Simulation summary

When the ligand transfer O* + Hacac → O-H* + acac*, which hands acac to a top La atom (originally bonded to 6 O) on unfunctionalized hexagonal La₂O₃(0001) (1.20 nm² surface cell) is calculated with ωB97M-V//r2SCAN+rVV10 (remark: not checked against measurements), the E_ads before reaction (negative = bound) is -1.18 eV and the energy of reaction, separated reactants to product is -1.98 eV. We ran rev-vdW-DF2//r2SCAN+rVV10 on the etch step (*O)2Si(OH)2 + H2O(g) + H2O(g) → (*O)Si(OH)3 + *OH + H2O(g) (H2O breaking the Si-O back bond, with a second H2O as the proton's relay; once the site has reacted with 1 H2O) on a-SiO₂ (1.4 free OH nm⁻²) (four-coordinate Si site, Si-O = 1.61/1.63/1.63/1.64 Å in the initial state, 1.61 Å bond dissociates, 1.45 nm² periodic cell) (remark: not checked against measurements; a better way to the gas may need less; one patch of a glass that a learned potential made; one site of one small amorphous model; the surface is metastable, as it has a lower form) and found that its desorption energy E_des of the volatile product is 0.37 eV. We ran DFT (PBEsol) on the band of the wag of NH2 bonded to Hf and Si (the lower in wavenumber of 2 such; one mode per cell) at the reacting site after the step N-H* + N-Hf(NH2)3* → (N)2Hf(NH2)2* + NH3 (earlier: HfCl4 binds at N-H and loses Cl as HCl, then NH3 replaces the grafted group's Cl with NH2, releasing HCl (three times)) on (0001)-oriented β-Si₃N₄ with 6.0 NH₂ and 6.0 NH surface species per nm² (cell area 1.5 nm²) (remark: such values missed their lab check in r2SCAN+rVV10; the product may have lower forms; less sure, as it couples to atoms that were held) and found that its harmonic frequency is 716 cm^-1. When the complex formed by N on a lattice site and Se on a lattice site in Si-I (total spin moment of 0 μB in the +1 charge state and 1 μB in the 0 charge state) is calculated with HISS (remark: depends on the cell's size; this method missed its lab check), the (+/0) charge transition level above the VBM is 1.36 eV and the (+/0) charge transition level below the CBM is 0.07 eV. When a Ga atom (bonded to 4 O; 3.06 Å from the defect) at interstitial H (charge +1; as a hydroxyl; nearest metals Ga at 2.4 Å, Ga at 2.5 Å, Ga at 2.9 Å, Ga at 3.1 Å and Zn at 3.3 Å) in amorphous gallium-zinc oxide (5:1 Ga:Zn) is calculated with HSE06 on r2SCAN geometries (remark: such values missed their lab check; a learned potential made the glass), the C_Q (e²qQ/h) of ⁷¹Ga is 9.5 MHz. When the complex formed by a N atom occupying an O lattice site and a Nb atom occupying a Zr lattice site in monoclinic ZrO₂ (most favourable atomic arrangement for each defect charge) is calculated with HSE06 hybrid DFT (remark: not checked against measurements), the lowest eigenvalue of the elastic dipole tensor in charge state 0 (positive for lattice expansion) is -6.2 eV, the median of the three elastic dipole tensor eigenvalues for the defect with charge 0 (positive when the crystal tends to expand) is -3.8 eV and the largest eigenvalue of the defect force-dipole tensor at charge 0 (positive when the defect expands the lattice) is -2.3 eV. We ran G0W0 from r2SCAN + r2SCAN relaxation energies on an Au atom occupying an Al lattice site in zinc-blende AlP in F4̄3m, no. 216 (remark: spin-orbit coupling matters here, and is left out; less sure for a partly filled d or f shell; not converged with the cell's size; not checked against measurements) and found that its (-/2-) charge transition level above the VBM is 1.81 eV. We ran ωB97X-D3(BJ) on the reactant adduct in the vapor-phase protolysis step Pt(CH₃O)(CH₃)(CO)₂ + CH₃OH → Pt(CH₃O)₂(CO)₂ + CH₄ (spin-zero state) and found that its H-C bond distance (bond that forms during the reaction) is 4.25 Å and its MBO(H–C) for the bond formed during the reaction is 0.00. When the reaction Cu(hfac)2(g) + 2 Al(CH3CH(CH2)CH3)3(g) → CuAl2(s) + 4/7 Hhfac(g) + 6/7 CF2CCHCCF(g) + 6 CH3C(CH2)CH3(g) + 20/7 CO(g) + 6 HF(g) (Hhfac: hexafluoroacetylacetone (enol), hfac: hexafluoroacetylacetonate) is calculated with rev-vdW-DF2 (remark: this method missed its lab check, putting depositions too far uphill), the reaction energy from total electronic energies is 7.39 eV, the ΔrG at 200 °C, pi = 1 bar for every gas is -3.75 eV, the ΔrG at 300 °C, pi = 1 bar for every gas is -5.88 eV and the ΔrG at 400 °C, pi = 1 bar for every gas is -8.00 eV. When Ga/Al(100) (single adatom) is calculated with r2SCAN+rVV10 (remark: this method missed its lab check on metal adatoms), the adatom adsorption energy E_ads (gas-phase atom as zero, negative if bound) is -2.981 eV. We ran PBEsol ΔSCF on r2SCAN+rVV10 geometries on an O atom (in a molecule with no bond to the surface; bonded to C; accepting 2 H bonds from O) of intact adsorbed tBuCOOH on hydroxylated alpha-phase Al₂O₃ (0001) with 15.3 × 10¹⁴ bridging OH groups per cm² (at a coverage of 0.73/nm²) (remark: not checked against measurements) and found that its core-level O 1s binding-energy shift (relative to O bonded to C in gaseous tBuCOOH) is -1.48 eV. When a Li atom occupying a Ga lattice site in cubic GaP (charge -1, spin 1/2, about C3v symmetry, nucleus: Ga with 4 P at 2.33 to 2.38 Å, 6.01 Å from the atom with the most spin, mean of 3 alike) is calculated with HSE06 hybrid DFT (remark: rough, as it's sensitive to the k-mesh; the isotropic part lacks core polarization), the smallest-magnitude principal value of the ⁶⁹Ga hyperfine tensor is -0.57 MHz, the intermediate-magnitude principal value of the ⁶⁹Ga hyperfine tensor is -0.69 MHz and the ⁶⁹Ga principal hyperfine coupling constant (largest in magnitude) is 10.7 MHz. When a Ni atom occupying a Si lattice site in sinoite (Si₂N₂O) (charge -2, spin 1, about C1 symmetry, nucleus: Ni with 1 O at 1.88 Å and 3 N at 1.93 to 1.96 Å, part of the defect and with the most spin) is calculated with r2SCAN on HSE06 geometries, the spin-up minus spin-down electron count in the atom's Voronoi cell is 1.663 electrons. When Sr on Hf's site next to interstitial H in HfZrO4 in Pc (polar orthorhombic phase, Hf and Zr in alternate (001) planes, charge 0, spin 1/2, about C1 symmetry, nucleus: Zr with 7 O at 2.02 to 2.31 Å, 2.1 Å from the atom with the most spin) is calculated with DD-PBE0 on HSE06 geometries (remark: this charge is never the stable one; the isotropic part is numerically unsure by about 3 MHz; the isotropic part lacks core polarization), the isotropic ⁹¹Zr HFCC is 14.9 MHz. When an ordered monolayer of the phosphonic acid C12H11O3P (R-PO(OH)2 → RPO3H* + ½ H2, R = biphenyl-4-yl) on bare (0001)-oriented cobalt surface (surface density 3.81 molecules per nm², 2 in each cell) is calculated with BEEF-vdW on rev-vdW-DF2 geometries (remark: this kind of calculation missed its lab check; such changes were mostly too negative), the work function change upon coating is -2.16 eV. We ran HSE06 on r2SCAN geometries on a Zn atom (bonded to 4 O; 3.20 Å from the defect) at interstitial H (charge +1; as a hydroxyl; nearest metals Ga at 2.5 Å, In at 2.6 Å, In at 2.6 Å, In at 2.8 Å and Zn at 3.2 Å) in amorphous In-Ga-Zn oxide (In:Ga:Zn = 2:3:1) (remark: such values missed their lab check; a learned potential made the glass; includes a lasting rearrangement of the glass; the sign means little, as η is near 1) and found that its ⁶⁷Zn quadrupolar coupling constant C_Q is 25.7 MHz. When the reaction of CH₃C(O)OOH with SiH₃(OH) in water to give CH₃COOH and SiH₂(OH)₂ (pure water as a continuum only, non-dissociated solutes at 1 mol/L) is calculated with LC-ωPBE-D3(BJ)/SMD//B3LYP-D4 (remark: checked against only a few measurements), the ΔrG(25 °C) is -446.1 kJ mol⁻¹. We ran LAK on r2SCAN geometries on an O atom (bonded to 1 In, 1 Ga and 1 Zn; 2.73 Å from the defect) at an O vacancy (charge 0; the missing O was bonded to 3 In and 1 Ga; nearest metals In at 1.9 Å, In at 2.1 Å, In at 2.3 Å, Ga at 2.9 Å and Zn at 3.3 Å) in amorphous multicomponent oxide with In, Ga and Zn cations in a mole ratio of 3:1:2 (remark: such values missed their lab check; a learned potential made the glass) and found that its oxygen-17 quadrupolar coupling C_Q is 3.96 MHz. When the complex formed by a Sn atom occupying a Ga lattice site and a H interstitial in wurtzite GaN (charge +1, spin 1/2, about Cs symmetry, nucleus: H with 1 N at 1.03 Å, part of the defect, 3.57 Å from the atom with the most spin) is calculated with DD-PBE0 on HSE06 geometries (remark: this charge is never the stable one), the ¹H isotropic hyperfine coupling constant is 135 MHz, the T(¹H) (A∥ = A_iso + 2T) is 3.10 MHz and the spin-up minus spin-down electron count in the atom's Voronoi cell is 0.053 electrons. We ran r2SCAN meta-GGA on an O atom (bonded to 4 Zn; 2.69 Å from the defect) at an O vacancy with one H 2.6 Å away (charge -1; as H on metal; the missing O was bonded to 4 Zn; the metals nearest to the vacant site are Zn at 1.5 Å, Zn at 1.6 Å, Zn at 1.8 Å, Zn at 2.1 Å and Zn at 3.5 Å) in amorphous gallium-zinc oxide (1:2 Ga:Zn) (remark: not checked against measurements; a learned potential made the glass; metals trap two of the electrons, and in HSE06 such forms are almost never as stable as charge +1; without the cell's charged background, about 0.2 eV higher per unit of positive charge; with the core hole its sign may differ) and found that its ΔEB(O 1s, initial state) with respect to the pristine-film O average is -0.07 eV and its initial-state ΔBE(O 1s) vs. the same atom without the defect is -0.32 eV. When the complex formed by a C atom occupying an O lattice site and a Ga atom occupying an In lattice site in c-In₂O₃ (charge +3, spin 1/2, on the In site with 6 O at a mean 2.19 Å, about C1 symmetry, nucleus: C with 2 O at 1.27 Å and 1 Ga at 1.91 Å, part of the defect, 4.35 Å from the atom with the most spin) is calculated with PBEsol on HSE06 geometries (remark: probably depends on the cell's size), the A_iso(¹³C) is 10.7 MHz, the b(¹³C) (where A∥ = a + 2b) is 1.81 MHz and the spin-up minus spin-down electron count in the atom's Voronoi cell is 0.017 electrons. We ran r2SCAN meta-GGA on the complex formed by a Be atom occupying an In lattice site and a Se atom occupying a P lattice site in zinc-blende InP (charge 0, C3v symmetry, local vibrational mode: the highest of 4, 2-fold degenerate) and found that its harmonic vibrational frequency is 485 cm^-1 and its vibrational wavenumber in the harmonic approximation using a cell with 64 sites and a single k point is 486 cm^-1. When the complex formed by a Ba atom occupying a Hf lattice site and a Ta atom occupying a Hf lattice site in monoclinic HfO₂ in P2₁/c, no. 14 (q = 0, S = 1/2, approximately C1 symmetry) is calculated with PBEsol on HSE06 geometries (remark: this charge is never the stable one), the net spin magnetization summed over all Ba sites is 0.03 electrons, the net spin magnetization summed over all Hf sites is -0.01 electrons, the net spin magnetization summed over all O sites is 0.99 electrons and the net spin magnetization summed over all Ta sites is 0.00 electrons. When Hf₀.₅Zr₀.₅O₂:(La,Ta) in the polar Pca2₁ phase, on 6.25% and 6.25% of cation sites respectively ((001) film, +2% biaxial strain, Hf₁₄Zr₁₄La₂Ta₂O₆₄ SQS cell, homogeneous polarization switching via Pbcm with O crossing the cation planes) is calculated with r2SCAN+rVV10 (remark: this method missed its lab check; real films switch at far lower fields), the intrinsic coercive field from the maximum slope of the switching path, forward is 15.1 MV/cm and the ideal coercive field from the steepest point of the switching energy profile, backward is 15.0 MV/cm. When a Hf atom occupying a Ge lattice site in α-quartz GeO₂ in P3₁21, no. 152 (total spin moment of 1 μB in the +1 charge state and 0 μB in the 0 charge state) is calculated with HSE06 hybrid DFT, the (+/0) charge transition level above the VBM is 0.21 eV and the (+/0) charge transition level below the CBM is 5.37 eV. We ran r2SCAN meta-GGA on N-on-O substitutional defect near the amorphous Al₂O₃/amorphous InGaZnO₄ heterointerface (6.5 angstroms inside the InGaZnO₄ (amorphous) from interface 1) (remark: one site in one model; a metastable level in HSE06; the glass itself may hold the carrier; includes a wider rearrangement of the stack; a lower state of another sort isn't counted; an unsure charge correction; its depth differs with its charge; the same calculation in HSE06 missed its lab check) and found that its Et − Ev (+5/+4), a-InGaZnO₄ is 1.33 eV. When the reaction of the OH⁻ anion with YCl₂(H₂O)–OY(OH)₂(H₂O) (model compound for Y₂O₃) that cleaves the Y–O linkage in water (3 extra explicit H2O, [etchant] = 1 M, hydrolysis pathway) is calculated with PBE0-D3(BJ)/SMD//B3LYP-D4 (remark: this method missed its lab check; the change with temperature is unreliable; the metal has fewer neighbors than in many solids, so may react far more easily than its film; the metal may hold too few waters; ωB97M-V's barriers on metals are below measured ones; forms with a further bridge, which can be much lower, were left out), the base-10 logarithm of the per-bond Eyring rate in s⁻¹ at 80 °C and an etchant concentration of 1 mol L⁻¹ is 5.3. We ran HSE06 hybrid DFT on interstitial O near the interface of SiO₂ on Si₀.₅Ge₀.₅(001) strained to Si (0.8-Å depth in Si₀.₅Ge₀.₅ relative to interface 2, 2 Si first neighbours at q = 0 versus 2 at q = -2) (remark: one site in one model) and found that its net spin magnetic moment in charge state 0 is 0.00 Bohr magnetons, its d(O–Si), shortest bond of the O atom, q = 0 is 1.613 Å and its IAO atomic charge of O for the defect in charge state 0 is -0.91 e. When a Ga atom (bonded to 4 O; 3.93 Å from the defect) at an O vacancy with one H 3.6 Å away (charge -1; as H on metal; the missing O was bonded to 1 Ga and 3 Zn; the metals nearest to the vacant site are Zn at 1.2 Å, Ga at 1.6 Å, Zn at 2.4 Å, Ga at 3.0 Å and Ga at 3.5 Å) in amorphous multicomponent oxide with In, Ga and Zn cations in a mole ratio of 1:3:2 is calculated with LAK on r2SCAN geometries (remark: such values missed their lab check; a learned potential made the glass; metals trap two of the electrons, and in HSE06 such forms are almost never as stable as charge +1), the C_Q (e²qQ/h) of ⁷¹Ga is 14.0 MHz. We ran HISS on a Ge vacancy near the SiO₂/Si₀.₇₅Ge₀.₂₅(110) interface (Si₀.₇₅Ge₀.₂₅ strained to Si) (2.8 Å into the Si₀.₇₅Ge₀.₂₅ from interface 1, site bonded to 4 Si) (remark: one site in one model; shallow levels aren't counted; the defect moves or rebonds away from this site; includes a wider rearrangement of the stack; its rebonding leaves an atom further out short of a bond) and found that its thermodynamically stable charge state for EF at the Si₀.₇₅Ge₀.₂₅ valence band maximum is 0.00 e and its stable charge state for the Fermi level at the Si₀.₇₅Ge₀.₂₅ conduction band minimum is -3 e. We ran r2SCAN meta-GGA on an O atom (bonded to 2 In and 2 Ga; 3.56 Å from the defect) at an O vacancy (charge 0; the missing O was bonded to 3 In; nearest metals In at 1.5 Å, In at 2.2 Å, In at 2.6 Å, In at 3.5 Å and Zn at 3.5 Å) in amorphous In-Ga-Zn oxide (In:Ga:Zn = 5:1:6) (remark: such values missed their lab check; a learned potential made the glass; includes a lasting rearrangement of the glass) and found that its oxygen-17 quadrupolar coupling C_Q is 3.50 MHz and its quadrupole asymmetry parameter η is 0.07. We ran PBEsol on rescaled r2SCAN geometries on a suspended 0.92 nm diameter [100]-oriented nanowire of HfSi₂ in Cmcm, no. 63 (Hf₅Si₁₀ per period, 15 atoms in total) (remark: partly reconstructed from the ideal cut; its moments gain little, and may vanish with more k-points) and found that its Fermi-level DOS per atom is 0.550 states/(eV atom).